DFT results

BaWO<sub>4</sub> (001) with an Au (111) overlayer was studied in r2SCAN+rVV10 with HSE06 band edges, where its electron injection barrier equals 3.02 eV.